Calculated properties

When Au14ZnIn in P4/mmm is calculated with r²SCAN, the σ<sub>abs</sub>/V for a small spherical nanoparticle in water at λ = 400–700 nm is 29 μm²/μm³ and the σ<sub>abs</sub>/V for a small spherical nanoparticle in water at λ = 700–1350 nm is 1.1 μm²/μm³.
We ran r²SCAN on PtCu3 in I4/mmm and found that its σ<sub>abs</sub>/V for a small spherical nanoparticle in water at λ = 400–700 nm is 19 μm²/μm³ and its σ<sub>abs</sub>/V for a small spherical nanoparticle in water at λ = 700–1350 nm is 4.7 μm²/μm³.
When AlGaPt<sub>2</sub>Mg<sub>4</sub> in P-6m2 is calculated with r²SCAN, the σ<sub>abs</sub>/V for a small spherical nanoparticle in water at λ = 400–700 nm is 19 μm²/μm³ and the σ<sub>abs</sub>/V for a small spherical nanoparticle in water at λ = 700–1350 nm is 4.7 μm²/μm³.
When GaCu<sub>2</sub>Li<sub>4</sub>Ge in P-4m2 is calculated with r²SCAN, the σ<sub>abs</sub>/V for a small spherical nanoparticle in water at λ = 400–700 nm is 47 μm²/μm³ and the σ<sub>abs</sub>/V for a small spherical nanoparticle in water at λ = 700–1350 nm is 1.7 μm²/μm³.
When Ir<sub>2</sub>PbO<sub>6</sub> in P-31m is calculated with r²SCAN, the σ<sub>abs</sub>/V for a small spherical nanoparticle in water at λ = 400–700 nm is 16 μm²/μm³ and the σ<sub>abs</sub>/V for a small spherical nanoparticle in water at λ = 700–1350 nm is 20 μm²/μm³.
We ran r²SCAN on Pt<sub>2</sub>Mg<sub>5</sub>Sr in Immm and found that its σ<sub>abs</sub>/V for a small spherical nanoparticle in water at λ = 400–700 nm is 30 μm²/μm³ and its σ<sub>abs</sub>/V for a small spherical nanoparticle in water at λ = 700–1350 nm is 4.3 μm²/μm³.
We ran r²SCAN on Au<sub>2</sub>Pd<sub>3</sub>Sb<sub>2</sub> in C2/m and found that its σ<sub>abs</sub>/V for a small spherical nanoparticle in water at λ = 400–700 nm is 16 μm²/μm³ and its σ<sub>abs</sub>/V for a small spherical nanoparticle in water at λ = 700–1350 nm is 4.6 μm²/μm³.
When WNb<sub>2</sub>Ta<sub>2</sub>Ti<sub>4</sub> in P-1 is calculated with r²SCAN, the σ<sub>abs</sub>/V for a small spherical nanoparticle in water at λ = 400–700 nm is 15 μm²/μm³ and the σ<sub>abs</sub>/V for a small spherical nanoparticle in water at λ = 700–1350 nm is 4.1 μm²/μm³.